DFT results

Q: What does PBEsol give for MnCo₂Pt₃Ni₂ (space group P4mm, #99)?
A: The density of states within about 0.2 eV of the Fermi level is 1.409 states/eV per atom and the spin polarisation near the Fermi level is -17.89 %.

Q: What does r2SCAN give for LaYAl₂O₆ (space group I-42m, #121) (at p = 1.5 GPa)?
A: The lattice constant a is 5.262 Å, the lattice constant c is 7.539 Å, the density is 6.011 g/cm³, the mean distance to the nearest neighbour is 1.995 Å and the mean distance from the Y site to its 4 nearest neighbours is 2.345 Å.

Q: What does PET-OMat-S (machine-learned potential) give for trigonal Te (space group P3₁21, #152) ((0001)-plane biaxial strain: +1%)?
A: The lowest optical phonon at the zone centre (negative if imaginary) is 75.38 cm⁻¹.

Q: What does PBE give for RuOS (space group Cmmm, #65)?
A: The density is 5.978 g/cm³, the mean distance to the nearest neighbour is 2.105 Å, the lattice constant a is 6.351 Å, the lattice constant b is 7.804 Å, the lattice constant c is 3.343 Å and the mean distance from the Ru site to its first shell of neighbours is 2.030 Å.

Q: What does optB88-vdW give for CdZnSi (space group P-6m2, #187)?
A: The volume is 19.8 Å³/atom.

Q: What does PBE give for a 2D sheet of GaN?
A: The calculated band gap is 2.16 eV.

Q: What does PBE give for Na₄Au₂SbAs (space group Amm2, #38) ((100)-plane biaxial strain: -1.5%) (remark: doubtful)?
A: The mean electron effective mass is 0.13 m_e.

Q: What does PET-MAD-S 1.6 (machine-learned potential) give for BaHfGe₂Cl (space group Cc, #9) (-1.2% uniaxial deformation along [100])?
A: The energy relative to the unstrained cell is 0.759 meV/atom and the uniaxial stress, positive in tension is -0.755 GPa.

Q: What does rigid-ion Morse (force field) give for Zn₂SnGeO₆ (space group R3, #146) ((10-10)-plane biaxial strain: +1.5%)?
A: The energy relative to the unstrained cell is 5.555 meV/atom and the mean in-plane stress, positive in tension is 5.691 GPa.

Task: estimate the MACE-MPA-0 (machine-learned potential) result for In₂AlP₂As (space group Imm2, #44).
Answer: volume 25.4 Å³/atom

Q: What does rigid-ion Morse (force field) give for Li2CoTiO4 (space group P2/m)?
A: The volume is 9.3 Å³/atom.

Task: estimate the RPBE result for HfGe (space group F-43m).
Answer: volume 29.1 Å³/atom

Task: estimate the LDA result for CaZnO₂ (space group R-3m, #166).
Answer: calculated band gap 2.14 eV

Q: What does LDA give for Li₂NbBiO₆ (space group R3, #146) (-1% uniaxial deformation along [0001])?
A: The calculated smallest direct gap is 1.690 eV.

Task: estimate the PBEsol result for 15R-SiC (space group R3m, #160) ((0001)-plane biaxial strain: +0.5%).
Answer: hole mass (harmonic mean over directions) 0.615 m_e, energy relative to the unstrained cell 0.949 meV/atom and mean in-plane stress, positive in tension 2.923 GPa
Measurements on unstrained SiC (4H, P63mc) find a hole mass of 1 m_e (300 K).

Q: What does EAM (force field) give for Fe3Pt4Ni5 (space group Pmmm) (+2.4% uniaxial strain along [001])?
A: The volume is 12.0 Å³/atom.